transition-state theory on optB88-vdW//r2SCAN+rVV10 gives the reaction O-H* + Hf(NMe2)4 → O-Hf(NMe2)3* + HNMe2 (Hf(NMe2)4 = tetrakis(dimethylamido)hafnium) at a full inhibitor layer of butyltrihydroxysilane (bound by Si(nBu)(OH)3 + OH* → SiC4H11O3* + H2O; 4.2 per nm²) on a-HfO2 with an OH site density of 6.7 sites/nm² (1.19 nm² supercell, gas pressure 10 Pa) (remark: not checked against measurements; from a constrained structure, not a true saddle; one patch of a glass that a learned potential made; other bonds change too; the final products' energy is unknown; the reference layer relaxed to a lower form; with estimated vibrations) a log10 of the net rate per site in s⁻¹ at 150 °C, for this reaction in the absence of competing ones of -66.2, a log10 of the net rate per site in s⁻¹ at 250 °C, for this reaction in the absence of competing ones of -54.6 and a log10 of the net rate per site in s⁻¹ at 350 °C, for this reaction in the absence of competing ones of -46.7.
transition-state theory on rev-vdW-DF2//r2SCAN+rVV10 predicts that H2 adsorbed on amorphous WO3 with 4.1 OH per nm² (a model of tungsten's native oxide), carrying the product of O-H* + MoCp2H2 → O-MoH2(C5H5)* + CpH (1.46 nm² supercell, gas pressure 10 Pa) (remark: not checked against measurements; one patch of a glass that a learned potential made) has a log10 of the fractional coverage of physisorbed or chemisorbed intact molecules in equilibrium with the gas at 250 °C, not counting reactions of -8.1.
transition-state theory on rev-vdW-DF2//r2SCAN+rVV10 predicts that the reaction C4H3S* + H2O → thiophene + OH* at a full inhibitor layer of thiophene (bound by thiophene → C4H3S* + ½ H2; 4.7 per nm²) on pristine Cu(111) (1.48 nm² supercell, gas pressure 10 Pa) (remark: r2SCAN+rVV10 missed its lab check on layers' densities and losses; a higher saddle may lie on the way; includes a rearrangement of the surface; other bonds change too; the loss may only thin the layer; the reference surface relaxed to a lower form; the surface rearranged as it relaxed) has a log10 of the net rate per site in s⁻¹ at 150 °C, for this reaction in the absence of competing ones of -7.1, a log10 of the net rate per site in s⁻¹ at 250 °C, for this reaction in the absence of competing ones of -5.6, a log10 of the net rate per site in s⁻¹ at 350 °C, for this reaction in the absence of competing ones of -4.6 and a log10 of the net rate per site in s⁻¹ at 450 °C, for this reaction in the absence of competing ones of -3.8.
r2SCAN+rVV10 gives the reaction Hf(NMe2)4 → C8H23HfN4* + H* (by C-H scission; Hf(NMe2)4 = tetrakis(dimethylamido)hafnium) at a full inhibitor layer of 1-hexene (bound by BuCHCH2 → C6H11* + ½ H2; 3.4 per nm²) on pristine W(110) (1.48 nm² supercell) (remark: the inhibitors move aside, over an unknown barrier) a C–H distance between the reacting atoms in the transition state of 1.63 Å, a H–W distance between the reacting atoms in the transition state of 2.63 Å and a C–W distance between the reacting atoms in the transition state of 2.37 Å.
transition-state theory on optB88-vdW//r2SCAN+rVV10 predicts that the reaction C11H19O2* + H2O → Hthd + OH* at a full inhibitor layer of 2,2,6,6-tetramethyl-3,5-heptanedione (enol) (bound by Hthd + NH2* → C11H19O2* + NH3; 1.7 per nm²) on amorphous Si3N4 with 4.3 NH2 and 4.3 NH per nm² (1.16 nm² cell, gas at 10 Pa) (remark: r2SCAN+rVV10 missed its lab check on layers' densities and losses; crowded by its periodic images; its edge-sharing tetrahedra may be unusually reactive; one patch of a glass that a learned potential made; the slab has a lower form) has an Arrhenius activation energy at 250 °C, relative to the adsorbed state of 0.81 eV and a log10(k/s⁻¹) from the adsorbed state at 250 °C of 3.0.
transition-state theory on rev-vdW-DF2//r2SCAN+rVV10 gives HfCl4 adsorbed on a full inhibitor layer of (dimethylamino)trimethylsilane (bound by SiMe3(NMe2) → SiC5H14N* + ½ H2; 2.2 per nm²) on pristine Ru(10-10) (0.92 nm² supercell, gas pressure 10 Pa) (remark: not checked against measurements; it binds more strongly between the inhibitors; its electronic state is in doubt; r2SCAN+rVV10's magnetism here may be an artefact; with estimated vibrations) a log10 of the fractional coverage of physisorbed or chemisorbed intact molecules in equilibrium with the gas at 250 °C, not counting reactions of -7.5.
r2SCAN+rVV10 gives RuO4 adsorbed on dimerized Ge(100)-(2×1) surface saturated with one H atom per dimer atom (1.28 nm² supercell) (remark: an electron probably moves on adsorption) a shift in the slab cell's dipole moment caused by adsorption (positive end towards vacuum counted as positive) of -0.36 e Å, a zero-point energy (ZPE) contribution to the adsorption energy of -0.01 eV and an entropy of adsorption in the harmonic approximation at 250 °C and 1 bar of -138 J/(mol K).
r2SCAN+rVV10 predicts that the reaction O-[C3H9Si]* + HfCl4 → O-HfCl3* + [C3H9Si]Cl at a full inhibitor layer of (dimethylamino)trimethylsilane (bound by SiMe3(NMe2) + H* → SiC3H9* + C2H7N; 2.8 per nm²) on hydroxylated wurtzite ZnO(0001), with 5.6 bridging OH per nm² (1.44 nm² cell) (remark: not checked against measurements; the polar slab has an unscreened field; the top may be a constrained point on the way into the layer) has a transition-state energy relative to the separated reactants of 0.09 eV.
transition-state theory on rev-vdW-DF2//r2SCAN+rVV10 predicts that the reaction MoH(C5H5)2* + H2 → MoH2(C5H5)2* + H* (with that H on an atom that held the fragment) on TiN(111), with a full layer of O in the places of the next N, and H on one O in three, carrying the product of O-H* + MoCp2H2 → O-MoH(C5H5)2* + H2 (0.93 nm² supercell, gas pressure 10 Pa) (remark: not checked against measurements; a by-product's leaving isn't counted; a product has no bond to the surface, and might desorb; a structure isn't fully relaxed; other bonds change too; the precursor's own reaction is doubtful; the reference surface relaxed to a lower form) has a log10 of the net rate per site in s⁻¹ at 150 °C, for this reaction in the absence of competing ones of -8.6, a log10 of the net rate per site in s⁻¹ at 250 °C, for this reaction in the absence of competing ones of -6.4, a log10 of the net rate per site in s⁻¹ at 350 °C, for this reaction in the absence of competing ones of -5.0 and a log10 of the net rate per site in s⁻¹ at 450 °C, for this reaction in the absence of competing ones of -3.9.
r2SCAN+rVV10 gives a full inhibitor layer of pinacolborane (bound by HBpin → BC6H12O2* + ½ H2) on bare Mo(110) (1.54 nm² cell, 2.6 molecules per nm²) (remark: this method missed its lab check on layers' densities and losses) an average reaction energy per molecule of -1.66 eV.
r2SCAN+rVV10 gives the reaction Mo(C6H6)* + H2 → Mo(H2)* + C6H6 (with the co-reactant's H-H bond parted) on a-TiO2 (4.1 OH nm⁻²) with adsorbed Mo(C6H6) formed from Mo(C6H6)2 by release of C6H6 (1.46 nm² supercell) (remark: not checked against measurements; a lower path may exist; a spin crossing wasn't calculated; one patch of a glass that a learned potential made; the precursor's own reaction is doubtful) a transition-state energy relative to the adsorbed state of 1.03 eV and a transition-state energy relative to the separated reactants of 0.54 eV.
transition-state theory on ωB97M-V//r2SCAN+rVV10 gives the reaction Ru(tmm)(CO)3 → Ru(tmm)(CO)2* + CO (Ru(tmm)(CO)3 = tricarbonyl(trimethylenemethane)ruthenium) at a full inhibitor layer of 1,3-diisopropylimidazol-2-ylidene (bound by IiPr + H* → C9H17N2*; 0.7 per nm²) on a-SiO2 with an OH site density of 4.1 sites/nm² (1.45 nm² supercell, gas pressure 10 Pa) (remark: not checked against measurements; an unconfirmed saddle; one patch of a glass that a learned potential made; the slab has a lower form; with estimated vibrations) a log10(k/s⁻¹) from the adsorbed state at 250 °C of -4.3.
optB88-vdW//r2SCAN+rVV10 gives MoCl5 adsorbed on a full inhibitor layer of ethanol (bound by EtOH → C2H5O* + H*; 5.1 per nm²) on clean C54-TiSi2(001) (1.57 nm² supercell) (remark: not checked against measurements; the adsorbed precursor is ionized, so this holds only at about one per cell; the slab has a lower form) an E_ads of the molecule (negative = bound) of -1.45 eV.
transition-state theory on rev-vdW-DF2//r2SCAN+rVV10 predicts that the reaction [C4H11O3P]* + Ru(tmm)(CO)3 → [C4H11O3P]Ru(tmm)(CO)2* + CO (Ru(tmm)(CO)3 = tricarbonyl(trimethylenemethane)ruthenium) at a full inhibitor layer of butylphosphonic acid (bound by BuPO3H2 + OH* → PC4H10O3* + H2O; 3.8 per nm²), less one molecule per cell, on disordered RuO2 layer on Ru(0001), with 3.8 OH per nm² (a model of ruthenium's native oxide) (1.57 nm² supercell, gas pressure 10 Pa) (remark: not checked against measurements; an unconfirmed saddle; its electronic state is in doubt; one patch of a glass that a learned potential made; the reference layer relaxed to a lower form; the separated products may be too high; with estimated vibrations) has a log10 of the net rate per site in s⁻¹ at 150 °C, for this reaction in the absence of competing ones of -18.0, a log10 of the net rate per site in s⁻¹ at 250 °C, for this reaction in the absence of competing ones of -14.8 and a log10 of the net rate per site in s⁻¹ at 350 °C, for this reaction in the absence of competing ones of -12.6.
transition-state theory on r2SCAN+rVV10 predicts that the reaction MoF6 → MoF5* + F* at a full inhibitor layer of butylphosphonic acid (bound by BuPO3H2 + OH* → PC4H10O3* + H2O; 5.4 per nm²), less one molecule per cell, on a-Al2O3 with an OH site density of 7.2 sites/nm² (1.11 nm² supercell, gas pressure 10 Pa) (remark: not checked against measurements; a higher saddle may lie on the way; an unconfirmed saddle; one patch of a glass that a learned potential made; the product can fall back, so it assumes a further step that takes 1 s; the reference layer relaxed to a lower form; the slab has a lower form; with estimated vibrations) has a log10 of the net rate per site in s⁻¹ at 250 °C, for this reaction in the absence of competing ones of -1.9.
transition-state theory on HSE06-D3(BJ)//r2SCAN+rVV10 gives H2O adsorbed on a full inhibitor layer of butylphosphonic acid (bound by BuPO3H2 + OH* → PC4H10O3* + H2O; 3.4 per nm²) on amorphous MoO3 with 4.1 OH/nm² (model of the native oxide on Mo) (1.46 nm² supercell, gas pressure 10 Pa) (remark: r2SCAN+rVV10 missed its lab check on layers' densities and losses; one patch of a glass that a learned potential made) a log10 of the fractional coverage of physisorbed or chemisorbed intact molecules in equilibrium with the gas at 250 °C, not counting reactions of -7.7.
optB88-vdW//r2SCAN+rVV10 predicts that the reaction Hf(NMe2)4 → Hf(NMe2)3* + NMe2* (Hf(NMe2)4 = tetrakis(dimethylamido)hafnium) at a full inhibitor layer of ethanol (bound by EtOH → C2H5O* + ½ H2; 7.8 per nm²), less one molecule per cell, on distorted cubic TaN(100), bare (1.54 nm² supercell) (remark: not checked against measurements; a structure isn't fully relaxed; from a constrained structure, not a true saddle; its electronic state is in doubt; the ideal slab's distortion is peculiar to this cell; the inhibitors move aside, over an unknown barrier) has a transition-state energy relative to the separated reactants of 3.12 eV, a transition-state energy relative to the adsorbed state of 4.01 eV and an E_TS(inhibited) − E_TS(uninhibited), each at its best site of 5.96 eV.
transition-state theory on r2SCAN+rVV10 predicts that MoO2Cl2 adsorbed on rutile SnO2(110) bearing 4.7 on-top (terminal) OH and 4.7 bridging OH per square nanometre (1.29 nm² supercell, gas pressure 10 Pa) (remark: not checked against measurements; sensitive to the slab's thickness) has a log10 of the fractional coverage of physisorbed or chemisorbed intact molecules in equilibrium with the gas at 250 °C, not counting reactions of -4.4.
HSE06-D3(BJ)//r2SCAN+rVV10 predicts that bis(ethylcyclopentadienyl)ruthenium adsorbed on a full inhibitor layer of butanethiol (bound by BuSH + NH2* → C4H9S* + NH3; 3.4 per nm²) on Si(100)-(2×1), with one NH2 and one H on each dimer, and every NH2 on the same side of the row (1.18 nm² cell) (remark: not checked against measurements) has an E_ads of the molecule (negative = bound) of -0.70 eV.
transition-state theory on rev-vdW-DF2//r2SCAN+rVV10 gives the reaction MoOF3* + H2 → MoHOF2* + HF on Cu2O(100) with 5.6 bridging OH per nm² (a model of copper's native oxide), carrying the product of O-H* + MoOF4 → O-MoOF3* + HF (1.43 nm² cell, gas at 10 Pa) (remark: not checked against measurements; the precursor's own reaction is doubtful) a log10 of the net rate per site in s⁻¹ at 150 °C, for this reaction in the absence of competing ones of -11.0, a log10 of the net rate per site in s⁻¹ at 250 °C, for this reaction in the absence of competing ones of -8.1, a log10 of the net rate per site in s⁻¹ at 350 °C, for this reaction in the absence of competing ones of -6.3 and a log10 of the net rate per site in s⁻¹ at 450 °C, for this reaction in the absence of competing ones of -5.0.
HSE06-D3(BJ)//r2SCAN+rVV10 predicts that the reaction [C6H6N]* + MoCl5 → Cl* + [C6H6N]MoCl4 at a full inhibitor layer of aniline (bound by aniline + OH* → C6H6N* + H2O; 3.3 per nm²), less one molecule per cell, on OH-terminated hexagonal La2O3(0001) at a coverage of 10.0 OH nm⁻² (1.20 nm² supercell) (remark: not checked against measurements; its electronic state is in doubt; the adsorbed precursor is ionized, so this holds only at about one per cell; the slab has a lower form; the surface has many forms, and lower ones may exist) has a transition-state energy relative to the adsorbed state of 0.29 eV.
transition-state theory on optB88-vdW//r2SCAN+rVV10 gives the reaction Mo(CO)6 → MoC5O5* + CO* on adsorbate-free (010) face of NiSi (Miller indices referred to the Pnma cell with b shortest) (1.13 nm² supercell, gas pressure 10 Pa) (remark: r2SCAN+rVV10 missed its lab check on sticking probabilities; the slab has a lower form) an Arrhenius activation energy at 250 °C, relative to the adsorbed state of 0.88 eV, a log10(k/s⁻¹) from the adsorbed state at 250 °C of 6.4, a log10(k_−1/s⁻¹) for the reverse step at 250 °C of -1.9 and a log10(forward TOF / s⁻¹) at 250 °C, without the back reaction of 0.8.